Ba2ZnN2 (I4/mmm), neutral Ba interstitial, 25-atom cell, from the pure elements by LDA (remark: doubtful: it includes the strain energy of another functional's geometry) -> formation energy 1.53 eV
Zn₄CuMg₅ (P4/mmm), neutral Mg(Zn) (14-fold site), relative to the pure elements, supercell of 40 atoms by PBEsol -> formation energy 0.30 eV
ordered Ga₀.₁₂₅Al₀.₈₇₅N (Amm2), neutral V(N) (site 1 of 6), relative to the pure elements, supercell of 48 atoms by PBEsol -> formation energy 4.55 eV
Zn₂PtCo (P4/mmm), neutral Zn(Co), relative to the pure elements, supercell of 32 atoms by PBEsol -> formation energy -0.55 eV
Pb₇S₃Se₄ (C2/m), neutral V(S) (site 2 of 2), relative to the pure elements, supercell of 42 atoms by LDA (remark: doubtful: it includes the strain energy of another functional's geometry) -> formation energy 2.55 eV
HgTl₂Se₂ (P2₁/c), neutral Se(Hg), relative to the pure elements, supercell of 30 atoms by r2SCAN -> formation energy 1.51 eV
Au₃Pd₄Ti (I4/mmm), neutral Au(Ti), relative to the pure elements, supercell of 32 atoms by PBEsol -> formation energy 1.84 eV
YbNi2 (Fd-3m), neutral Ni-on-Yb antisite, 24-atom cell, Yb-rich by AM05 (remark: doubtful: it includes the strain energy of another functional's geometry) -> formation energy 2.63 eV
V₂HfSrO₈ (P3̄m1), neutral native vanadium interstitial, relative to the pure elements, supercell of 36 atoms by r2SCAN -> formation energy 1.06 eV
PdPtRhNb (I4̄m2), neutral Nb(Pd), relative to the pure elements, supercell of 32 atoms by AM05 (remark: doubtful: it includes the strain energy of another functional's geometry) -> formation energy -0.21 eV
Sn₃Cu₈Ag (C2), neutral V(Cu) (site 3 of 5), relative to the pure elements, supercell of 48 atoms by PET-MAD-S 1.6 (machine-learned potential) -> formation energy 0.06 eV
La2Ir4AlSn3 (P-4m2), neutral Sn vacancy (5-fold site), 30-atom cell, from the pure elements by PBEsol -> formation energy 3.01 eV
ordered Hf₁.₅Zr₀.₅NbN₃ (P6̄m2), neutral Nb(Hf) (site 2 of 2), relative to the pure elements, supercell of 48 atoms by PET-MAD-S 1.6 (machine-learned potential) -> formation energy 0.88 eV
YSr₄Te₅ (I4/m), neutral V(Te) (next to 4 Sr and 2 Y), relative to the pure elements, supercell of 30 atoms by r2SCAN -> formation energy 4.46 eV
Al₂Ta₂Ti₃C₃ (R3m), neutral V(Ti) (site 2 of 3), relative to the pure elements, supercell of 40 atoms by PET-MAD-S 1.6 (machine-learned potential) -> formation energy 4.68 eV
Ti₂WNbO₈ (Cmm2), neutral V(O) (site 1 of 4), relative to the pure elements, supercell of 24 atoms by PBEsol -> formation energy 5.87 eV
Pd₂Ca₄N (I4/mmm), neutral Nᵢ, relative to the pure elements, supercell of 35 atoms by LDA (remark: doubtful: it includes the strain energy of another functional's geometry) -> formation energy -1.15 eV
AuNiLa₂Mg₄ (Amm2), neutral Laᵢ, relative to the pure elements, supercell of 32 atoms by r2SCAN -> formation energy 2.48 eV
Zn₅CdO₆ (P31m), neutral Cd(Zn) (site 1 of 2), relative to the pure elements, supercell of 36 atoms by HSE06 (remark: doubtful: it includes the strain energy of another functional's geometry) -> formation energy 1.57 eV
La2AuGe (P21/m), neutral Ge vacancy, 32-atom cell, from the pure elements by HSE06 (remark: doubtful: it includes the strain energy of another functional's geometry) -> formation energy 2.27 eV
CoTi (Pnma), neutral V(Co), supercell size: 32 atoms, chemical potential limit: Co-rich by HSE06 (remark: doubtful: it includes the strain energy of another functional's geometry) -> formation energy 1.02 eV
Na2YScSe4 (P2/m), neutral Y vacancy, 32-atom cell, from the pure elements by r2SCAN -> formation energy 9.03 eV
GaBP₂ (P3m1), neutral P(Ga) (site 1 of 2), relative to the pure elements, supercell of 32 atoms by HSE06 (remark: doubtful: it includes the strain energy of another functional's geometry) -> formation energy 2.39 eV
Mg₂Ba₂Sb₂O (P6₃/mmc), neutral V(Sb), relative to the pure elements, supercell of 42 atoms by WC (remark: doubtful: it includes the strain energy of another functional's geometry) -> formation energy 3.64 eV